formula & symmetry & system & theory & surface energy σ [J m⁻²] \\
\hline
indium tin oxide In$_{8}$SnO$_{8}$ & Fm-3m & (110) surface plane & r2SCAN meta-GGA & 0.5 \\
Cs4Cd2GeSiTe8 & Cc & (11-1) surface & r2SCAN+rVV10 & 0.3 \\